Computed values

## 4H-SiC [P63mc], P on Si's site next to Sc on Si's site, 4H polytype, charge 0, C1 symmetry, atom: the defect's P, with 4 C as neighbours
r2SCAN results
ω$_{E}$ (stiffest axis, all other atoms clamped): 557 cm-1
Einstein wavenumber along the intermediate principal axis (all other atoms fixed): 508 cm-1
Einstein-oscillator wavenumber ν̃_E for one atom vibrating along its axis of smallest force constant in an otherwise rigid lattice: 500 cm-1

## θ-Al2O3 [C2/m], Hf on Al's site next to Si on Al's site, charge -2, Cs symmetry, atom: the defect's Si, with 4 O as neighbours
r2SCAN results
ω$_{E}$ (stiffest axis, all other atoms clamped): 525 cm-1
Einstein wavenumber along the intermediate principal axis (all other atoms fixed): 483 cm-1
Einstein-oscillator wavenumber ν̃_E for one atom vibrating along its axis of smallest force constant in an otherwise rigid lattice: 471 cm-1

## tetragonal HfSiO$_{4}$ [I4$_{1}$/amd, tetragonal], vacancy–P complex (V$_\text{Si}$–P$_\text{Si}$), charge 0, C1 symmetry, atom: the defect's P, with 4 O as neighbours
r2SCAN results
ω$_{E}$ (stiffest axis, all other atoms clamped): 809 cm-1
Einstein wavenumber along the intermediate principal axis (all other atoms fixed): 720 cm-1
Einstein-oscillator wavenumber ν̃_E for one atom vibrating along its axis of smallest force constant in an otherwise rigid lattice: 691 cm-1

## monoclinic HfO$_{2}$ [P2$_{1}$/c, monoclinic], H–Ta complex (H$_\text{i}$–Ta$_\text{Hf}$), charge -1, C1 symmetry, atom: the defect's H, with 1 Ta, 3 O and 1 Hf as neighbours
r2SCAN results
ω$_{E}$ (stiffest axis, all other atoms clamped): 1761 cm-1
Einstein wavenumber along the intermediate principal axis (all other atoms fixed): 1273 cm-1
Einstein-oscillator wavenumber ν̃_E for one atom vibrating along its axis of smallest force constant in an otherwise rigid lattice: 941 cm-1

## rutile GeO2 [P42/mnm], Si on Ge's site next to a vacancy of Ge, charge -2, C1 symmetry, atom: the defect's Si, with 6 O as neighbours
RPBE at r²SCAN's lattice results
ω$_{E}$ (stiffest axis, all other atoms clamped): 514 cm-1

## molybdenite (MoS$_{2}$) [P6$_{3}$/mmc, hexagonal], O–N complex (O$_\text{S}$–N$_\text{S}$), 2H polytype, at the measured lattice, charge -1, C3v symmetry, atom: the defect's N, with 3 Mo and 1 O as neighbours
r2SCAN results
ω$_{E}$ (stiffest axis, all other atoms clamped): 610 cm-1
Einstein wavenumber along the intermediate principal axis (all other atoms fixed): 523 cm-1
Einstein-oscillator wavenumber ν̃_E for one atom vibrating along its axis of smallest force constant in an otherwise rigid lattice: 519 cm-1

## wurtzite AlN [P63mc], Hf on Al's site next to O on N's site, charge -2, C1 symmetry, atom: the defect's O, with 3 Al and 1 Hf as neighbours
HSE06 at r²SCAN's lattice results
largest wavenumber from the one-atom partial Hessian (rest of the 72-site supercell frozen, one k-point): 667 cm-1

## zinc-blende GaAs [F-43m, cubic], Si–N complex (Si$_\text{As}$–N$_\text{As}$), charge -1, Cs symmetry, atom: the defect's N, with 4 Ga as neighbours
r2SCAN results
ω$_{E}$ (stiffest axis, all other atoms clamped): 453 cm-1
Einstein wavenumber along the intermediate principal axis (all other atoms fixed): 438 cm-1
Einstein-oscillator wavenumber ν̃_E for one atom vibrating along its axis of smallest force constant in an otherwise rigid lattice: 415 cm-1